With r2SCAN with HSE06 band edges, we obtain for interstitial Ge ($\mathrm{Ge_{i}}$) in cubic antiperovskite Ca$_3$GeO [No. 221] (remark: further charges may be stable) an ε(2−/−) − E$_v$ of 0.10 eV and an E$_c$ − ε(2−/−) of 0.39 eV.
Calculations on a Se antisite on the B site ($\mathrm{Se_{B}}$) in Cu$_2$B$_2$SeS$_3$ [No. 5] with HSE06 hybrid DFT yield an ε(0/+) − E$_v$ of 0.47 eV, an E$_c$ − ε(0/+) of 2.11 eV, an ε(−/0) − E$_v$ of 1.20 eV, an E$_c$ − ε(−/0) of 1.37 eV, an ε(2−/−) − E$_v$ of 1.62 eV and an E$_c$ − ε(2−/−) of 0.95 eV.